Calculated properties

the reaction HI* → H* + I* on Ru(0001) precovered with 2.9 PF3 per nm², 1.02 nm² cell by harmonic transition-state theory on r²SCAN+rVV10//rev-vdW-DF2 (remark: the same calculation in rev-vdW-DF2 missed its lab check on clean surfaces' barriers; the saddle is mainly another motion than the bond's breaking) → log10 of the forward rate constant in s⁻¹ (200 °C) 12.6, log10 of the forward rate constant in s⁻¹ (300 °C) 12.7, log10 of the forward rate constant in s⁻¹ (400 °C) 12.7, log10 of the backward rate constant in s⁻¹ (300 °C, per site at unit coverages) -6.8
indium gallium oxide (amorphous, 2 In per 1 Ga), O atom (bonded to 3 In and 1 Ga at 1.84 to 2.34 Å), pristine, quenched model 5 by r²SCAN (remark: such values missed their lab check; a learned potential made the glass) → quadrupole coupling C_Q of ¹⁷O 2.39 MHz, field-gradient asymmetry η 0.84
MgZnSe2 (space group P-4m2), B on Mg's site, an ordered alloy by HSE (remark: this method missed its lab check) → highest stable charge 1 e, lowest stable charge 0.00 e
indium zinc oxide (amorphous, 1 In per 5 Zn), O atom (bonded to 3 Zn; 2.81 Å from the defect) at an O vacancy holding one H (charge +1; as H on metal; the missing O was bonded to 4 Zn; nearest metals Zn at 1.9 Å, Zn at 2.0 Å, Zn at 2.1 Å, Zn at 2.1 Å and Zn at 3.5 Å) by r²SCAN (remark: not checked against measurements; a learned potential made the glass; without the cell's charged background, about 0.2 eV higher per unit of positive charge; with the core hole its sign may differ) → initial-state O 1s binding-energy shift (relative to its element's mean in the defect-free film) -0.15 eV, initial-state O 1s binding-energy shift (relative to the same atom without the defect) 0.33 eV
otherwise H-covered Si(001)-2×1, reaction GeCl3* + H* → GeCl2* + HCl(g) (elimination from an adsorbed fragment; the group's Cl leaves with the other site's H) at neighbouring atoms of two dimers in one row (Ge-GeCl3 and Ge-H), 2.36 nm² cell by r²SCAN+rVV10 → Cl-H distance at the transition state (a bond that the reaction forms) 1.39 Å, Ge-Cl distance at the transition state (a bond that the reaction breaks) 3.03 Å, Ge-H distance at the transition state (a bond that the reaction breaks) 2.00 Å
wurtzite gallium nitride (space group P63mc, No. 186), Cd_Ga-Cd_Ga associate, total magnetic moment 1 μB for q = -1 and 0 μB for q = -2 by DD-r²SCAN (remark: the pair isn't bound at some charges; such values missed their lab check) → emission width at 0 K (electron capture at charge -1) 0.38 eV, emission width at 0 K (hole capture at charge -2) 0.34 eV
indium phosphide (space group F-43m, No. 216), ordered alloy formed by replacing 1 out of every 8 P atoms with Si, cell formula In8P7Si, SG F-43m, charge 0 by r²SCAN → mean lattice constant a (of the host's cell) 5.925 Å
a single Pt adatom at a B step (with a triangular microfacet) of Ir(111) by transition-state theory on RPBE with r²SCAN+rVV10's prefactor (remark: the same calculation in r2SCAN+rVV10 missed its lab check on barriers) → rate per path of hopping along the step's foot (25 °C) 0.17 s⁻¹, rate per path of hopping along the step's foot (100 °C) 66 s⁻¹, rate per path of hopping along the step's foot (250 °C) 61000 s⁻¹, rate per path of hopping along the step's foot (400 °C) 2.7e+06 s⁻¹
copper dialuminide (space group I4/mcm, No. 140), freestanding (100) thin film (t = 0.8 nm), 8-layer slab, Al-terminated on both sides, outermost Al–Al interlayer spacing 1.09 Å before relaxation, ordered H adlayer on the top surface at 3.5 atoms/nm², transport along [010] at 300 K by r²SCAN (remark: not checked against measurements) → ballistic conductance per width 7.49 G₀/nm, ballistic conductance per cross-sectional area 0.726 ×10¹⁵ S/m², ratio to the bulk's ballistic conductance per area 0.782, ratio to the bulk's conductivity (at the same constant relaxation time) 0.604, ratio to the clean film's ballistic conductance (along the same crystal direction) 0.969
Mo(CO)5(ads) → Mo(CO)4(ads) + CO(ads) on Mo/Si-terminated t-MoSi2(110) by harmonic transition-state theory on r²SCAN+rVV10//rev-vdW-DF2 (remark: the same calculation in rev-vdW-DF2 missed its lab check on barriers; a pose with a barely broken bond is lower; the barrier may be far too high, as the path may not begin at the reactant's lowest pose; no saddle, as the path falls straight to the products) → log10 of the forward rate constant in s⁻¹ (200 °C) 10.9, log10 of the forward rate constant in s⁻¹ (300 °C) 11.4, log10 of the forward rate constant in s⁻¹ (400 °C) 11.8
silicon carbide (space group P63mc, No. 186), Cu substituting for Si at the Si core of an intrinsic (vacancy-type) Frank partial, 4H polytype, b = 1/4[0001], line direction ⟨11-20⟩, fault plane (0001), lowest-energy core found, one defect every 12.3 Å along the line by dielectric-dependent r²SCAN hybrid on r²SCAN geometries (remark: the same calculation in r2SCAN missed its lab check in Si; the clean core has a lower form, which was corrected for) → binding energy to the dislocation (positive if they attract, charge -1) 3.09 eV
a parallel bilayer of MgBr2 on HfSe2 in AbC AbC stacking, sites lettered from the bottom, anions in capitals, strained to a common lattice by rev-vdW-DF2 (remark: not checked against measurements; sensitive to the choice of valence shells) → interlayer spacing between the facing atomic planes 3.178 Å
V,N-codoped polar orthorhombic HfO2 (Pca2₁) with V on 12.5% of cation sites and N on 6.25% of anion sites, zero pressure, one Hf28V4O60N4 SQS by GGA-PBEsol (remark: not checked against measurements) → mean optical permittivity 5.58
decomposition of surface-bound MoCl5 to surface-bound MoCl4 and Cl on Si-terminated Mo3Si(110) bearing an Cl precoverage of 7.4 per nm², slab area 1.35 × 10⁻¹⁴ cm² per cell by harmonic transition-state theory on RPBE//rev-vdW-DF2 (remark: the layer rearranges into a higher form than its reference, and a lower one may exist; may be too fast, as any rise to the separated fragments isn't counted) → log10 of the reaction probability per collision from the gas (300 °C, if the layer doesn't block it) -37.2
SiO2 on (001) silicon, Si atom (bonded to 1 H at 1.60 Å and 3 Si at 2.34 Å; bonded to the added H; 8.1 Å into the Si from the interface) at interstitial H (charge +1; 7.0 Å into the Si from the interface) in a stack by HSE (remark: one small model of the interface) → intrinsic-atomic-orbital (IAO) charge of Si (ground state) 0.23 e
clean TiO2(110) (rutile), etch step CHF3(g) → CHF2 (on 1 O and 1 Ti) + F (on 1 Ti) (CHF3 breaking its C-F bond), periodic surface cell, 1.15 nm² in area by rev-vdW-DF2//r²SCAN+rVV10 (remark: not checked against measurements; sensitive to the slab's thickness) → adsorption energy before reaction (negative if bound) -0.47 eV, reaction energy (from the separated reactants to the product) -1.64 eV
c-indium oxide, Co_In, In site in a shell of 6 O, mean radius 2.18 Å, charge states +1 and 0 with net moments of 1 μB and 2 μB respectively, the 0 state being metastable by DD-r²SCAN (remark: a lower electronic state was found; such values missed their lab check) → emission width at 0 K (electron capture at charge +1) 0.51 eV
m-zirconia, Nb_Zr-H_i associate, minimum-energy configuration at every charge state by r²SCAN (remark: not checked against measurements) → transition level above valence band (+1/0) 2.69 eV, pressure coefficient of the transition level's height above the valence band (+1/0) 1 meV/GPa, pressure coefficient of the transition level's depth below the conduction band (+1/0) 0 meV/GPa
Ge(100)-(2×1) with one SH and one H on each dimer, all SH on the same side of the dimer row, etch step (*Ge)2(*GeH)Ge(SH) + HF(g) + HF(g) → (*Ge)2(*GeH)GeF + HF(g) + H2S(g) (HF replacing SH, with a second HF as the proton's relay), one Ge atom whose starting neighbours are S at 2.26, Ge at 2.45, Ge at 2.46 and Ge at 2.50 Å, A = 1.28 nm² by rev-vdW-DF2//r²SCAN+rVV10 (remark: r2SCAN+rVV10 missed its lab check on barriers) → activation barrier (from the adsorbed state) 0.77 eV, overall barrier (largest rise from any state to a later one, desorption included) 1.05 eV
ZrSiO4 with an amorphous structure, one triplet O2 molecule, guest in the most stable position of one cell, its centre 2.42 Å from the nearest atom of the empty glass, nearest guest–host pair O–O at 2.60 Å by rev-vdW-DF2 on r²SCAN+rVV10 geometries (remark: not checked against measurements; a learned potential made the glass; the search can miss sites where the gas takes an electron or reacts) → solution energy (from the free gas, negative if bound) 0.18 eV
reaction Al(dmap)I* → AlI* + dmap* on Al-terminated NiAl(100), dmap: 1-dimethylamino-2-propoxide by harmonic transition-state theory on RPBE//rev-vdW-DF2 (remark: the barrier may be far too high, as the path may not begin at the reactant's lowest pose; DFT didn't follow the whole path) → log10 of the forward rate constant in s⁻¹ (200 °C) 5.4, log10 of the forward rate constant in s⁻¹ (300 °C) 6.6, log10 of the forward rate constant in s⁻¹ (400 °C) 7.5, log10 of the backward rate constant in s⁻¹ (300 °C, per site at unit coverages) 3.7
bare monoclinic HfO2(-111), N atom (bonded to 2 C and Si, and to Hf of the surface) of intact adsorbed SiH3(NiPr2), coverage 0.76 per nm² by PBEsol ΔSCF on r²SCAN+rVV10 geometries (remark: not checked against measurements; at best metastable, as a reacted form is lower) → core-level N 1s binding-energy shift (relative to N bonded to 2 C and Si in gaseous SiH3(NiPr2)) -0.33 eV
O interstitial in amorphous In-Ga-Zn-O (In:Ga:Zn = 10:1:1), site that relaxes to a peroxide ion in charge state 0, with one O bonded to In at 2.12 Å and Ga at 2.15 Å and the second O to two In at 2.17 and 2.18 Å, E_F = E_CBM, μ referenced to ½O2 by DD-PBE0 (remark: a learned potential made the glass; not checked against measurements, and a related check on crystals missed; one site in one model; includes a lasting rearrangement of the glass) → formation energy (charge -2) -1.15 eV
hydroxylated rutile-phase SnO2(110) with 4.7 on-top OH and 4.7 bridging OH per square nanometre, Ga atom (in CH4GaO; bonded to O and C, and to 2 O of the surface) of the adsorbed product of the step O-GaMe2* + H2O → O-GaMe(OH)* + CH4 (earlier: GaMe3 binds at O-H and loses Me as CH4), adsorbate coverage of 0.78 per nm² by HSE06 ΔSCF on r²SCAN+rVV10 geometries (remark: not checked against measurements; the product may have lower forms) → core-level Ga 2p3/2 binding-energy shift (relative to Ga bonded to 3 C in gaseous GaMe3) -0.19 eV